Computed values

Q: What does scalar-relativistic r2SCAN give for a pair of neutral Na and Au atoms in vacuum (different orbitals for different spins, lowest state found)?
A: The expectation value of S² at a separation of 0.6 Å is 2.03, the expectation value of S² at a separation of 0.7 Å is 2.05, the expectation value of S² at a separation of 0.8 Å is 2.03, the expectation value of S² at a separation of 0.9 Å is 2.02, the expectation value of S² at a separation of 1 Å is 2.01 and the expectation value of S² at a separation of 1.1 Å is 2.00.

Q: What does r²SCAN give for W-doped Σ11 (113)[1-10] symmetric tilt grain boundary in fcc Rh (areal solute density 1/0.84 nm⁻²) (remark: only its sign was checked against measurements)?
A: The Δ(2γ_int) per solute atom in the Rice-Wang model, solute at its most stable site on either fracture surface (negative = embrittling) is -0.07 eV and the Δ(2γ_int), solute at its most stable site on either fracture surface is -0.01 J/m^2.

Q: What does DD-PBE0 on r2SCAN+rVV10 geometries give for an anatase TiO$_{2}$ supercell of 8 formula units with 1 Ti replaced by La and 1 Li added interstitially (lowest-energy configuration found, zero stress, space group P1) (remark: not checked against measurements)?
A: The calculated band gap is 3.39 eV.

Q: What does r2SCAN+rVV10 give for an interstitial carbon atom in rhombohedral indium(II) selenide?
A: The Q$_{Bader}$(C), q = +1 is -0.92 e and the Q$_{Bader}$(C), q = 0 is -1.12 e.

Task: estimate the rev-vdW-DF2//r2SCAN+rVV10 result for SiH$_{4}$ adsorbed on the clean adatom–rest-atom reconstructed Ge(111)-(2×2) surface (molecularly adsorbed at 0.60 per nm²) (remark: the same calculation in r2SCAN+rVV10 missed its lab check).
Answer: adsorption energy, defined as E(adsorbate/surface) − E(surface) − E(free adsorbate) -0.25 eV

Q: What does r2SCAN+rVV10 give for an unsupported (110) nanosheet comprising 4 cationic layers of orthorhombic Pca21-HfO$_{2}$ (polar c axis, bare surfaces) (remark: not checked against measurements; the k-mesh can miss a band edge)?
A: The ionization energy averaged over both surfaces is 6.03 eV, the E$_{ea}$ averaged over the two sides is 1.73 eV and the calculated band gap (counting any surface states) is 4.30 eV.

Q: What does HSE06 on r2SCAN geometries give for an O atom (bonded to 3 Ga; 3.86 Å from the defect) (the higher in coupling of 2 such) at interstitial H (charge -1; as H on metal; nearest metals Ga at 1.5 Å, In at 3.0 Å, In at 3.0 Å, Ga at 3.1 Å and Ga at 3.2 Å) in amorphous indium-gallium oxide (1:2 In:Ga) (remark: such values missed their lab check; a learned potential made the glass; usually not the lowest form at this charge)?
A: The oxygen-17 quadrupolar coupling C_Q is 4.21 MHz.

Q: What does B2GP-PLYP-D3(BJ)//ωB97X-D3(BJ) give for the gas-phase ion-pair formation e⁻ + Ni(EtCp)F → NiF⁻ + EtCp⁺ + e⁻ (remark: not checked against measurements; a ground state's spin is unsure)?
A: The 0 K thermochemical threshold energy is 9.98 eV.

Q: What does r²SCAN give for an added Ge atom in a-SiCN:H (H content 39 at.%) (charge state 0, averaged over cells) (remark: the glass is a bond-switching model)?
A: The Bader charge of Ge at the migration saddle point is 0.54 e, the total magnetization at the diffusion saddle point is 0 Bohr magnetons, the shortest interatomic distance to Ge at the migration transition state is 1.74 Å and the deformation energy of the glass at the diffusion transition state is 3.17 eV.

Task: estimate the HSE06 on r2SCAN geometries result for Cd_B at the (111) intrinsic stacking fault in BN (boron nitride) [#216] (q = -1) (remark: not checked against measurements).
Answer: dopant segregation energy at the site closest to the fault plane, taken from the side of the polar fault with the lower dopant energy, negative values meaning segregation is favored -0.538 eV

Q: What does HSE06 on r2SCAN geometries give for a Ga atom (neighbours O at 1.82, 1.83 and 1.88 Å; nearest metal Ga at 3.04 Å; 1.84 Å from the defect) with the most spin in its sphere at an O vacancy (charge +1; the missing O was bonded to 1 Ga and 2 Zn; nearest metals Ga at 1.8 Å, Zn at 2.0 Å, Zn at 2.2 Å, In at 2.9 Å and Ga at 3.4 Å) in amorphous multicomponent oxide with In, Ga and Zn cations in a mole ratio of 5:1:3 (remark: a learned potential made the glass; this form is never the stable one in HSE06)?
A: The site-projected s spin magnetisation (PAW sphere) is 0.049 electrons, the n$_{p}$↑ − n$_{p}$↓ within the atomic PAW sphere is 0.074 electrons and the local d spin magnetization in the PAW sphere is 0.012 electrons.

Q: What does r2SCAN-D4//ωB97X-D3(BJ) give for the gas-phase dissociative ionization e⁻ + InMe(OEt) → In(OEt)⁺ + CH3 + 2 e⁻ (remark: not checked against measurements)?
A: The 0 K thermochemical threshold energy is 8.77 eV.

Task: estimate the ωB97M-V//r2SCAN+rVV10 result for the reaction O-H* + SiPh(OMe)3 → O-SiPh(OMe)2* + MeOH (first ligand exchange) on amorphous SiO$_{2}$ with 4.1 OH/nm² (cell cross-section 1.45 nm² parallel to the surface) (remark: not checked against measurements; one patch of a glass that a learned potential made).
Answer: energy of adsorption before reaction, with negative values for bound states -1.53 eV, E(separated products) − E(separated reactants) -1.02 eV, reaction energy ΔE, separated reactants → separated products, at the most favorable site found -1.09 eV, E$_{rxn}$ with the gaseous product still adsorbed, relative to the separated reactants -1.42 eV and product desorption energy 0.40 eV

Task: estimate the PBEsol + Boltzmann transport result for hcp Ru(0001) surface covered by a thin SiC layer quenched from the melt (layer loading 43 atoms per square nanometre, mean of 2 model structures, 101 Å² cell in plane) (remark: the same calculation in r2SCAN missed its lab check; a learned potential made the layer).
Answer: complement of the specularity parameter, 1 - p (0 for specular scattering) 0.615 and (ρ − ρ$_{bulk}$)·d per surface of a thick film 4.42 μΩ cm nm

Q: What does HISS give for an O vacancy near the interface of amorphous Al2O3 on β-Ga2O3(-201) (0.8 Å into the β-Ga2O3 from interface 2, at a site bonded to 3 Ga, Fermi level at the VBM of β-Ga2O3, against O2 molecules) (remark: one site in one model; not checked against measurements)?
A: The ΔE$_{f}$, charge state +1 is 1.41 eV and the ΔE$_{f}$, charge state 0 is 4.87 eV.

Q: What does r2SCAN+rVV10//rev-vdW-DF2 give for the reaction AlH2(Me-amd)* → AlH2* + Me-amd* on Al/Sc-terminated Al3Sc(111) (Me-amd: N,N'-dimethylacetamidinate) (remark: this method puts whole depositions too far uphill)?
A: The reaction energy relative to isolated adsorbed species, without coadsorbate interactions is -0.43 eV.

Task: estimate the LAK on r2SCAN geometries result for a Ga atom (bonded to 4 O; 2.61 Å from the defect) at an O vacancy (charge +2; the missing O was bonded to 1 In and 2 Ga; nearest metals In at 2.1 Å, Ga at 2.6 Å, Ga at 2.7 Å, Ga at 2.8 Å and Zn at 3.0 Å) in amorphous InGaZnO4 (remark: such values missed their lab check; a learned potential made the glass; includes a lasting rearrangement of the glass).
Answer: ⁷¹Ga quadrupolar coupling constant C_Q 12.3 MHz

Task: estimate the rev-vdW-DF2 result for substitutional Sn at a top-layer Si site of Co/Si-terminated CoSi(100) (remark: this method missed its lab check on pure metals).
Answer: segregation energy relative to the equivalent site 4.4 Å below the surface (negative if this site is favored) -2.18 eV

Q: What does rev-vdW-DF2//PBE0-D3(BJ) give for the gas-phase reaction TaCp(CO)4 → TaCp(CO)3 + CO (remark: not checked against measurements; a ground state's spin is unsure)?
A: The enthalpy change for the reaction at 298 K is 231.7 kJ/mol.

Q: What does ωB97M-V/SMD//B3LYP-D4 give for the aqueous cleavage of the Si-O bond of Si(OH)2-O in the ring Si(OH)2O(Si(OH)2O)2 (a cluster model of strained SiO2) by HF2⁻ (3 additional explicit water molecules, 1 M etchant, associative mechanism) (remark: this method missed its lab check; the change with temperature is unreliable)?
A: The largest free energy barrier at 80 °C measured from the reactants or any preceding minimum is 49.0 kJ/mol and the log10 k (Eyring, per bond, k in s⁻¹, 80 °C, 1 M etchant) is 5.6.

Task: estimate the r2SCAN+rVV10 result for TiCl4 adsorbed on TiN(111), with a full layer of NH in the places of the next N (coverage 1.08 per nm², intact) (remark: an idealized termination).
Answer: net charge of the adsorbed species by Bader partitioning -0.59 e, ΔΦ 2.41 eV and absolute value of the Hirshfeld magnetic moment on the adsorbate 0.66 Bohr magnetons

Task: estimate the PBE0-D3(BJ)//ωB97X-D3(BJ) result for Cu⁺ production in the gas phase through e⁻ + CuH → Cu⁺ + H + 2e⁻ (remark: not checked against measurements).
Answer: 0 K thermochemical threshold energy 10.54 eV

Q: What does HSE06-D3(BJ)//r2SCAN+rVV10 give for the etch reaction CaF2(s) + 2 HCl(g) → CaCl2(g) + 2 HF(g) of bulk CaF$_{2}$ crystal [Fm-3m] (remark: only r2SCAN+rVV10 has a lab check's verdict)?
A: The overall reaction energy, normalised to the number of atoms removed is 3.98 eV.

Q: What does r2SCAN+rVV10 give for t-phase ZrO$_{2}$ (P42/nmc) with 9.38% Co (cation-site basis) and 4.69% compensating O vacancies (O-site basis) (zero stress, one Zr$_{29}$Co$_{3}$O$_{61}$ special quasirandom structure (SQS)) (remark: not checked against measurements)?
A: The shortest lattice parameter of the pseudocubic cell is 5.073 Å, the second-longest pseudocubic lattice parameter is 5.074 Å and the longest edge of the pseudocubic cell is 5.146 Å.

Q: What does r²SCAN give for Hf$_{0.25}$Zr$_{0.75}$O$_{2}$, polar orthorhombic Pca21 structure, O sublattice 4.69% vacant with no charge compensation (fully relaxed (zero stress), one Zr$_{24}$Hf$_{8}$O$_{61}$ SQS realization, single ferroelectric domain, Voigt axes 1 ∥ long lattice vector and 3 ∥ P counted from fluorite) (remark: not checked against measurements)?
A: The second-order elastic constant C11 is 356 GPa, the second-order elastic constant C22 is 369 GPa, the second-order elastic constant C33 is 333 GPa, the second-order elastic constant C23 is 116 GPa, the second-order elastic constant C13 is 104 GPa and the second-order elastic constant C12 is 142 GPa.

Q: What does r²SCAN give for a Ga atom (bonded to 4 O; 3.98 Å from the defect) at an O vacancy (charge 0; the missing O was bonded to 1 Ga and 2 Zn; nearest metals Ga at 1.5 Å, Zn at 1.6 Å, Zn at 2.0 Å, Ga at 3.1 Å and Zn at 3.6 Å) in amorphous gallium-zinc oxide (1:2 Ga:Zn) (remark: such values missed their lab check; a learned potential made the glass; the sign means little, as η is near 1)?
A: The ⁷¹Ga quadrupolar coupling constant C_Q is -19.9 MHz and the EFG asymmetry parameter η is 0.91.

Task: estimate the optB88-vdW//rev-vdW-DF2 result for CH$_{2}$C(CH)OH(ads) on Ru(0001) (remark: the same calculation in rev-vdW-DF2 missed its lab check).
Answer: formation energy referenced to gas-phase CH$_{4}$, H$_{2}$O and H$_{2}$ 2.57 eV

Task: estimate the rev-vdW-DF2 result for CH3OH adsorbed on Ir(111) precovered with 11.6 F per nm² (1.03 nm² cell) (remark: this method missed its lab check on clean surfaces).
Answer: energy of adsorption (negative = exothermic) -1.94 eV and change in adsorbate binding energy from the clean surface (positive = weakened, negative = strengthened) -1.23 eV

Task: estimate the HSE06 (partly with r2SCAN force constants) + T-matrix and Boltzmann transport result for hydrogen on the nitrogen site in wurtzite aluminium nitride [#186] (spin-1/2 defects of charge -1 at 1×10²⁰ cm⁻³, off-site H in a vacancy-interstitial-type geometry, free-carrier scattering omitted) (remark: the same calculation in r2SCAN missed its lab check on dopants that give free carriers; the defect's scattering is probably a little low; leaves out scattering by the defect's spin or reorientation; the change in the bonds probably reaches beyond the atoms calculated; from a small supercell, whose images affect the defect strongly; rough, as a distortion around the defect is nearly unstable).
Answer: κ$_{lat}$ perpendicular to c at room temperature 104 W/mK and lattice thermal conductivity along the c axis at room temperature 103 W/mK

Q: What does harmonic transition-state theory on rev-vdW-DF2 give for the elementary step CHNH$_{2}$* + * → CNH$_{2}$* + H* on Mo(321) (remark: this method missed its lab check on barriers)?
A: The log10 of the forward rate constant in s⁻¹ at 200 °C is 10.4, the log10 of the forward rate constant in s⁻¹ at 300 °C is 10.9, the log10 of the forward rate constant in s⁻¹ at 400 °C is 11.2 and the log10 of the site-normalized backward rate constant in s⁻¹ at unit coverages, 300 °C is 3.2.

Task: estimate the r2SCAN+rVV10 result for the reaction Hf(HCOO)2* + 2 F* → Hf vacancy + HfF2(HCOO)2(g) at a top Hf atom (originally bonded to 6 F) on (100)-oriented HfF$_{4}$ surface (simulation cell with a 1.52 nm² cross-section parallel to the surface) (remark: not checked against measurements).
Answer: desorption energy of the volatile etch product 4.70 eV

Q: What does transition-state theory on r2SCAN+rVV10 give for a single Ru adatom on Ta(110) with In in a quarter of its top layer (remark: not checked against measurements; the added element's arrangement is assumed)?
A: The k$_{hop}$ per path along the easiest direction (T = 25 °C) is 3e-20 s⁻¹, the k$_{hop}$ per path along the easiest direction (T = 100 °C) is 8e-14 s⁻¹, the k$_{hop}$ per path along the easiest direction (T = 250 °C) is 1.7e-06 s⁻¹ and the k$_{hop}$ per path along the easiest direction (T = 400 °C) is 0.020 s⁻¹.